Simulation summary

1. hydroxylated m-HfO2(-111) with 2.3 terminal and 2.3 bridging OH groups per nm², reaction O-H* + MoCl5 → O-MoCl4* + HCl (first ligand exchange), lateral cell area of 1.31 nm²: r²SCAN+rVV10 Bader charge of the reacting H atom at the transition state 0.52 e, Bader charge of the reacting Mo atom at the transition state 2.24 e, Bader charge of the reacting Cl atom at the transition state -0.53 e
2. hydroxylated hexagonal La2O3(0001), with 10.0 OH per nm², reaction OH* + MeOH → OMe* + H2O (surface group's replacement), 1.20 nm² cell: r²SCAN+rVV10 (remark: the saddle covers only part of the step) Bader charge of the reacting H atom at the transition state 0.61 e
3. β-Ga2O3(010) surface without terminating groups, etch step *OH + *OH → *O + H2O(g) (H2O forming from OH and a neighbouring OH; once the site has reacted with 2 HF), 1.37 nm² slab model: r²SCAN+rVV10 (remark: the saddle covers only a later part of the step; the surface is metastable, as it has a lower form; charges from the smooth valence density) Bader charge of the reacting H atom at the transition state 0.66 e
4. hydroxylated α-Al2O3(0001) surface bearing 15.3 bridging OH per nm², reaction O-H* + (O)2Ti(OiPr)2* → (O)3Ti(OiPr)* + iPrOH (later ligand exchange; following O-H* + Ti(OiPr)4 → O-Ti(OiPr)3* + iPrOH and then O-H* + O-Ti(OiPr)3* → (O)2Ti(OiPr)2* + iPrOH; the grafted Ti is bonded to two O and one OH of the surface), lateral cell size 1.37 nm²: r²SCAN+rVV10 (remark: charges from the smooth valence density) Bader charge on the reacting H atom in the transition state 0.64 e, Bader charge on the reacting Ti atom in the transition state 2.27 e
5. hydroxylated m-ZrO2(001) with 7.5 bridging OH per nm², reaction O-H* + ZnEt2 → O-ZnEt* + C2H6 (first ligand exchange), lateral cell size 1.07 nm²: r²SCAN+rVV10 (remark: charges from the smooth valence density) Bader charge on the reacting H atom in the transition state 0.44 e, Bader charge on the reacting Zn atom in the transition state 1.00 e, Bader charge on the reacting C atom in the transition state -0.32 e